## PH<sub>2</sub>* → PH* + H* on Ru(0001)
harmonic transition-state theory on rev-vdW-DF2 results
remark: this method missed its lab check on barriers; the saddle is mainly another motion than the bond's breaking
log10 of the forward rate constant in s⁻¹ (200 °C): 9.2
log10 of the forward rate constant in s⁻¹ (300 °C): 9.8
log10 of the forward rate constant in s⁻¹ (400 °C): 10.2
log10 of the backward rate constant in s⁻¹ (300 °C, per site at unit coverages): 4.6

## dissociation of adsorbed NO into adsorbed N and O on Ir(211)
harmonic transition-state theory on rev-vdW-DF2 results
remark: this method missed its lab check on barriers; a much lower path may exist; no saddle was found on the path
log10 of the forward rate constant in s⁻¹ (200 °C): 0.9
log10 of the forward rate constant in s⁻¹ (300 °C): 2.9
log10 of the forward rate constant in s⁻¹ (400 °C): 4.3
log10 of the backward rate constant in s⁻¹ (300 °C, per site at unit coverages): -7.9

## reaction MoCp2Cl2* + Zn* → MoCp2Cl* + ZnCl* on Mo(110)
harmonic transition-state theory on optB88-vdW//rev-vdW-DF2 results
remark: the same calculation in rev-vdW-DF2 missed its lab check on barriers; the path may rise further; the barrier may be far too high, as the path may not begin at the reactant's lowest pose; only an estimate, as no saddle converged
log10 of the forward rate constant in s⁻¹ (200 °C, per site at unit coverages): -12.2
log10 of the forward rate constant in s⁻¹ (300 °C, per site at unit coverages): -7.7
log10 of the forward rate constant in s⁻¹ (400 °C, per site at unit coverages): -4.5
log10 of the backward rate constant in s⁻¹ (300 °C, per site at unit coverages): -29.8

## elementary step Al(CH<sub>3</sub>)F<sub>2</sub>* → AlF<sub>2</sub>* + CH<sub>3</sub>* on IrAl(110) with mixed Al/Ir termination
harmonic transition-state theory on r²SCAN+rVV10//rev-vdW-DF2 results
remark: the same calculation in rev-vdW-DF2 missed its lab check on barriers; an earlier saddle may be higher; only an estimate, as no saddle converged
log10 of the forward rate constant in s⁻¹ (200 °C): 11.4
log10 of the forward rate constant in s⁻¹ (300 °C): 11.6
log10 of the forward rate constant in s⁻¹ (400 °C): 11.7
log10 of the backward rate constant in s⁻¹ (300 °C, per site at unit coverages): 9.8
log10 of the reaction probability per collision from the gas (300 °C): 0.0

## CH<sub>2</sub>OH* → HCHO* + H* on Rh(211)
harmonic transition-state theory on RPBE//rev-vdW-DF2 results
log10 of the forward rate constant in s⁻¹ (200 °C): 7.4
log10 of the forward rate constant in s⁻¹ (300 °C): 8.3
log10 of the forward rate constant in s⁻¹ (400 °C): 9.0
log10 of the backward rate constant in s⁻¹ (300 °C, per site at unit coverages): 4.6

## the reaction cyclo[CH2CH2CHCHCH]* → CpH* + H* on Ni(111)
harmonic transition-state theory on r²SCAN+rVV10//rev-vdW-DF2 results
remark: the same calculation in rev-vdW-DF2 missed its lab check on barriers
log10 of the forward rate constant in s⁻¹ (200 °C): 9.7
log10 of the forward rate constant in s⁻¹ (300 °C): 10.2
log10 of the forward rate constant in s⁻¹ (400 °C): 10.6
log10 of the backward rate constant in s⁻¹ (300 °C, per site at unit coverages): 7.2

## HCOO* → HCO* + O* on W(110)
harmonic transition-state theory on r²SCAN+rVV10//rev-vdW-DF2 results
remark: the same calculation in rev-vdW-DF2 missed its lab check on barriers; the saddle has no imaginary mode on a rigid slab; the saddle is mainly another motion than the bond's breaking
log10 of the forward rate constant in s⁻¹ (200 °C): 10.6
log10 of the forward rate constant in s⁻¹ (300 °C): 11.0
log10 of the forward rate constant in s⁻¹ (400 °C): 11.3
log10 of the backward rate constant in s⁻¹ (300 °C, per site at unit coverages): -5.7

## CH<sub>3</sub>NH* dissociation to CH<sub>3</sub>N* and H* on the Mo/N termination of β-Mo<sub>2</sub>N(001)
harmonic transition-state theory on RPBE//rev-vdW-DF2 results
log10 of the forward rate constant in s⁻¹ (200 °C): 1.2
log10 of the forward rate constant in s⁻¹ (300 °C): 3.3
log10 of the forward rate constant in s⁻¹ (400 °C): 4.8
log10 of the backward rate constant in s⁻¹ (300 °C, per site at unit coverages): 0.0

## the reaction HF* → F* + H* on Al/Rh-terminated RhAl(110)
harmonic transition-state theory on RPBE//rev-vdW-DF2 results
log10 of the forward rate constant in s⁻¹ (200 °C): 9.4
log10 of the forward rate constant in s⁻¹ (300 °C): 9.8
log10 of the forward rate constant in s⁻¹ (400 °C): 10.0
log10 of the backward rate constant in s⁻¹ (300 °C, per site at unit coverages): 2.4
log10 of the reaction probability per collision from the gas (300 °C): -3.2

## the reaction AlH(N(CH3)2)* → Al(N(CH3)2)* + H* on Al-terminated Al3Ti(110)
harmonic transition-state theory on r²SCAN+rVV10//rev-vdW-DF2 results
remark: the same calculation in rev-vdW-DF2 missed its lab check on barriers
log10 of the forward rate constant in s⁻¹ (200 °C): 4.5
log10 of the forward rate constant in s⁻¹ (300 °C): 6.0
log10 of the forward rate constant in s⁻¹ (400 °C): 7.0
log10 of the backward rate constant in s⁻¹ (300 °C, per site at unit coverages): 10.8

## Ru(PF<sub>3</sub>)<sub>4</sub>* dissociation to Ru(PF<sub>3</sub>)<sub>3</sub>* + PF<sub>3</sub>* over the Ru/Si-terminated CsCl-type RuSi(110) slab
harmonic transition-state theory on optB88-vdW//rev-vdW-DF2 results
remark: the same calculation in rev-vdW-DF2 missed its lab check on barriers; the saddle has no imaginary mode on a rigid slab
log10 of the forward rate constant in s⁻¹ (200 °C): 12.3
log10 of the forward rate constant in s⁻¹ (300 °C): 12.3
log10 of the forward rate constant in s⁻¹ (400 °C): 12.3
log10 of the backward rate constant in s⁻¹ (300 °C, per site at unit coverages): -2.3

## elementary step CH<sub>3</sub>N* → CH<sub>3</sub>* + N* at the Al/Sc-terminated (111) surface of Al<sub>3</sub>Sc
harmonic transition-state theory on r²SCAN+rVV10//rev-vdW-DF2 results
remark: the same calculation in rev-vdW-DF2 missed its lab check on barriers
log10 of the forward rate constant in s⁻¹ (200 °C): -7.2
log10 of the forward rate constant in s⁻¹ (300 °C): -3.4
log10 of the forward rate constant in s⁻¹ (400 °C): -0.7
log10 of the backward rate constant in s⁻¹ (300 °C, per site at unit coverages): -2.1

## the reaction Rh(acac)* + H* → Rh* + Hacac* on Si-terminated MnP-type RhSi(011) (axes b < a < c), Hacac: acetylacetone (enol), acac: acetylacetonate
harmonic transition-state theory on rev-vdW-DF2 results
remark: this method missed its lab check on barriers; the saddle is only one stage's, and another may be higher; the barrier may be far too high, as the path may not begin at the reactant's lowest pose; DFT didn't follow the whole path
log10 of the forward rate constant in s⁻¹ (200 °C, per site at unit coverages): -4.3
log10 of the forward rate constant in s⁻¹ (300 °C, per site at unit coverages): -0.9
log10 of the forward rate constant in s⁻¹ (400 °C, per site at unit coverages): 1.4
log10 of the backward rate constant in s⁻¹ (300 °C, per site at unit coverages): 10.8

## reaction HfNCl<sub>2</sub>* + H* → HfNCl* + HCl* on the Hf/N-terminated HfN(100) surface
harmonic transition-state theory on rev-vdW-DF2 results
remark: this method missed its lab check on barriers; the program warned about an electronic state; freeing the products takes more than this barrier; a much lower path may exist; only an estimate, as no saddle converged; a reactant or product has no intact minimum
log10 of the forward rate constant in s⁻¹ (200 °C, per site at unit coverages): -19.2
log10 of the forward rate constant in s⁻¹ (300 °C, per site at unit coverages): -13.4
log10 of the forward rate constant in s⁻¹ (400 °C, per site at unit coverages): -9.4

## reaction Ni(iPr-amd)2* → Ni(CH3CH(CH3)NC(CH3)NC(CH3)CH3)(iPr-amd)* + H* on Al/Ni-terminated NiAl(110) precovered with 21.9 Ni per nm², 1.64 nm² cell, iPr-amd: N,N'-diisopropylacetamidinate
harmonic transition-state theory on rev-vdW-DF2 results
remark: this method missed its lab check on clean surfaces' barriers; the barrier may be far too high, as the path may not begin at the reactant's lowest pose; the surface itself rearranges; may be too fast, as any rise to the separated fragments isn't counted
log10 of the forward rate constant in s⁻¹ (200 °C): 3.2
log10 of the forward rate constant in s⁻¹ (300 °C): 4.7
log10 of the forward rate constant in s⁻¹ (400 °C): 5.8
log10 of the reaction probability per collision from the gas (300 °C): 0.0

## the reaction TiHNF* → TiHN* + F* on N/Ti-terminated TiN(100)
harmonic transition-state theory on optB88-vdW//rev-vdW-DF2 results
remark: the same calculation in rev-vdW-DF2 missed its lab check on barriers
log10 of the forward rate constant in s⁻¹ (200 °C): -7.2
log10 of the forward rate constant in s⁻¹ (300 °C): -3.6
log10 of the forward rate constant in s⁻¹ (400 °C): -1.2
log10 of the backward rate constant in s⁻¹ (300 °C, per site at unit coverages): 6.3